crystal & space group & functional & result & expt. \\
\hline
HfZrN2 & P4/mmm & r2SCAN & density 10.46 g/cm³; energy above competing phases 64 meV/atom; cohesive energy 7.31 eV/atom; states at Fermi level 0.31 per eV per atom & - \\
Rb2Bi2TiS6 & P-31m & r²SCAN+rVV10 & density 4.55 g/cm³; cohesive energy 3.80 eV/atom & - \\
Eu(OH)Cl & P3m1 & PBE & density 4.48 g/cm³; energy above competing phases 30 meV/atom; cohesive energy 4.24 eV/atom & - \\
uranium dioxide & Cmce & r2SCAN & density 10.98 g/cm³; energy above competing phases -147 meV/atom; cohesive energy 7.41 eV/atom & UO2 (Fm-3m): density = 10.96 g/cm³ (293 K), cohesive energy = 7.1657 eV per atom (0 K) \\
CsMnFeN2 & Cmme & r2SCAN & density 5.53 g/cm³; energy above competing phases 19 meV/atom; cohesive energy 3.95 eV/atom & - \\
Na7Li & P-6m2 & r2SCAN & density 0.98 g/cm³; energy above competing phases 18 meV/atom; cohesive energy 1.12 eV/atom; states at Fermi level 0.47 per eV per atom & - \\
Ni2Se & R-3m & r²SCAN+rVV10 & density 7.20 g/cm³; energy above competing phases 145 meV/atom; cohesive energy 4.27 eV/atom; states at Fermi level 0.84 per eV per atom & - \\
Mn(OH)Br & C2/m & r²SCAN+rVV10 & density 4.12 g/cm³; energy above competing phases -41 meV/atom; cohesive energy 3.92 eV/atom & - \\